Simulation summary

- Cu (Fm-3m), Ti-Cl complex formed by replacing two Cu atoms with one Ti and one Cl, supercell of 108 sites, pair distance 4.58 Å, ideal sites 4.37 Å apart, 2 shared host neighbours: r2SCAN meta-GGA change in relaxation volume upon pair formation 0.1 Å^3, maximum displacement d_max of the host atoms 0.11 Å, q_Bader(Ti) 1.39 e, d_min(Ti-Cu) 2.55 Å, offset Δr(Ti) from the lattice site 0.02 Å, q_Bader(Cl) -0.61 e